DFT results

fluorinated silica glass (SiOF) at 7 at.% F (simulated as Si36F8O68), one N2 molecule by r2SCAN on r2SCAN+rVV10 geometries (remark: not checked against measurements; the glass is a bond-switching model) → insertion energy at the most favorable site (from the gas phase, negative when bound, median across 5 cells) -0.08 eV
CH2-bridged OSG (SiCOH) with CH2 at 25% of the bridging sites (modeled as Si32C16O48H32), one CH4 molecule by rev-vdW-DF2 on r2SCAN+rVV10 geometries (remark: not checked against measurements; the glass is a bond-switching model) → insertion energy at the most favorable site (from the gas phase, negative when bound, median across 5 cells) -0.32 eV
HfO2 in non-crystalline form, one Kr atom by rev-vdW-DF2 on r2SCAN+rVV10 geometries (remark: not checked against measurements; a learned potential made the glass) → insertion energy at the most favorable site (from the gas phase, negative when bound, median across 5 cells) 2.28 eV
amorphous Si42C10O64 cell representing H-free SiOC with 9 at.% C, one H2 molecule by r2SCAN+rVV10 (remark: not checked against measurements; the glass is a bond-switching model) → insertion energy at the most favorable site (from the gas phase, negative when bound, median across 5 cells) -0.13 eV, ZPE-corrected solution energy at the most stable site (relative to the free gas, negative if bound, median of 5 cells) -0.07 eV
borophosphosilicate glass with three B and two P to 14 Si (modelled as Si28B6P4O75), one Kr atom by rev-vdW-DF2 on r2SCAN+rVV10 geometries (remark: not checked against measurements; the glass is a bond-switching model) → insertion energy at the most favorable site (from the gas phase, negative when bound, median across 5 cells) -0.16 eV
densified SiO2 glass, one CO2 molecule by PBE0-D3(BJ) on r2SCAN+rVV10 geometries (remark: not checked against measurements; the glass is a bond-switching model) → insertion energy at the most favorable site (from the gas phase, negative when bound, median across 5 cells) -0.08 eV
amorphous SiOCN containing 11 atomic percent hydrogen (modeled as Si40O40N18C10H14), one Ar atom by r2SCAN on r2SCAN+rVV10 geometries (remark: not checked against measurements; the glass is a bond-switching model) → insertion energy at the most favorable site (from the gas phase, negative when bound, median across 5 cells) -0.09 eV
porous methylated silica glass (SiCOH) containing two CH3 groups per three Si (modeled by Si27C18O45H54), one He atom by rev-vdW-DF2 on r2SCAN+rVV10 geometries (remark: not checked against measurements; the glass is a bond-switching model) → insertion energy at the most favorable site (from the gas phase, negative when bound, median across 5 cells) -0.04 eV
Si44N62H26 supercell representing amorphous SiN:H with 20 at% H, one N2 molecule by PBE0-D3(BJ) on r2SCAN+rVV10 geometries (remark: not checked against measurements; the glass is a bond-switching model; for the intact gas, which may also react with the glass) → insertion energy at the most favorable site (from the gas phase, negative when bound, median across 5 cells) 0.08 eV
amorphous SiO2 with one OH group to six Si (modelled as Si36O75H6), one Kr atom by r2SCAN+rVV10 (remark: not checked against measurements; the glass is a bond-switching model) → insertion energy at the most favorable site (from the gas phase, negative when bound, median across 5 cells) -0.30 eV, ZPE-corrected solution energy at the most stable site (relative to the free gas, negative if bound, median of 5 cells) -0.29 eV
amorphous Si4O5N2, one H2 molecule by PBE0-D3(BJ) on r2SCAN+rVV10 geometries (remark: not checked against measurements; a learned potential made the glass) → insertion energy at the most favorable site (from the gas phase, negative when bound, median across 5 cells) -0.14 eV
Al2O3 in non-crystalline form, one Ar atom by r2SCAN on r2SCAN+rVV10 geometries (remark: not checked against measurements; a learned potential made the glass; in some cells counted from a lower form of the glass) → insertion energy at the most favorable site (from the gas phase, negative when bound, median across 5 cells) 1.41 eV
sp²-bonded a-BN, one Cl2 molecule by rev-vdW-DF2 on r2SCAN+rVV10 geometries (remark: not checked against measurements; the glass is a bond-switching model; for the intact gas, which may also react with the glass) → insertion energy at the most favorable site (from the gas phase, negative when bound, median across 5 cells) -0.63 eV
PSG with a 1:8 P:Si atomic ratio (modeled as Si32P4O74), one NO molecule by r2SCAN on r2SCAN+rVV10 geometries (remark: not checked against measurements; the glass is a bond-switching model; the search can miss sites where the gas takes an electron or reacts) → insertion energy at the most favorable site (from the gas phase, negative when bound, median across 5 cells) -0.10 eV
methylated silica glass (SiCOH) with equal numbers of methyl groups and Si atoms (simulation cell Si22C22O33H66), one H2 molecule by r2SCAN+rVV10 (remark: not checked against measurements; the glass is a bond-switching model) → insertion energy at the most favorable site (from the gas phase, negative when bound, median across 5 cells) -0.11 eV, ZPE-corrected solution energy at the most stable site (relative to the free gas, negative if bound, median of 5 cells) -0.04 eV
amorphous SiBCN containing 8 atomic percent hydrogen (modeled as Si28B24N54C8H10), one Kr atom by PBE0-D3(BJ) on r2SCAN+rVV10 geometries (remark: not checked against measurements; the glass is a bond-switching model; in some cells counted from a lower form of the glass) → insertion energy at the most favorable site (from the gas phase, negative when bound, median across 5 cells) -0.33 eV
ZrO2 in non-crystalline form, one He atom by r2SCAN+rVV10 (remark: not checked against measurements; a learned potential made the glass) → insertion energy at the most favorable site (from the gas phase, negative when bound, median across 5 cells) 0.18 eV, ZPE-corrected solution energy at the most stable site (relative to the free gas, negative if bound, median of 5 cells) 0.23 eV
Si36N22C28H54 model of a-SiCN:H at 39 at% H, one N2 molecule by PBE0-D3(BJ) on r2SCAN+rVV10 geometries (remark: not checked against measurements; the glass is a bond-switching model) → insertion energy at the most favorable site (from the gas phase, negative when bound, median across 5 cells) -0.26 eV
Si46N32C26H28 model of a-SiCN:H at 21 at% H, one N2 molecule by PBE0-D3(BJ) on r2SCAN+rVV10 geometries (remark: not checked against measurements; the glass is a bond-switching model; for the intact gas, which may also react with the glass; in some cells counted from a lower form of the glass) → insertion energy at the most favorable site (from the gas phase, negative when bound, median across 5 cells) -0.25 eV
MgSiO3 in non-crystalline form, one H2 molecule by rev-vdW-DF2 on r2SCAN+rVV10 geometries (remark: not checked against measurements; a learned potential made the glass) → insertion energy at the most favorable site (from the gas phase, negative when bound, median across 5 cells) -0.08 eV
amorphous carbon hydrogenated to 36 at.% H (model composition C96H54), one NH3 molecule by r2SCAN on r2SCAN+rVV10 geometries (remark: not checked against measurements; the glass is a bond-switching model; for the intact gas, which may also react with the glass) → insertion energy at the most favorable site (from the gas phase, negative when bound, median across 5 cells) -0.22 eV
methylated silica glass (SiCOH) with three Si atoms per methyl group (simulation cell Si30C10O55H30), one CO molecule by PBE0-D3(BJ) on r2SCAN+rVV10 geometries (remark: not checked against measurements; the glass is a bond-switching model; in some cells a lower site may be missing) → insertion energy at the most favorable site (from the gas phase, negative when bound, median across 5 cells) -0.27 eV
amorphous Al2SiO5, one triplet O2 molecule by r2SCAN on r2SCAN+rVV10 geometries (remark: not checked against measurements; a learned potential made the glass; the search can miss sites where the gas takes an electron or reacts; in some cells counted from a lower form of the glass) → insertion energy at the most favorable site (from the gas phase, negative when bound, median across 5 cells) 0.28 eV
amorphous HfSiO4, one Kr atom by rev-vdW-DF2 on r2SCAN+rVV10 geometries (remark: not checked against measurements; a learned potential made the glass) → insertion energy at the most favorable site (from the gas phase, negative when bound, median across 5 cells) -0.12 eV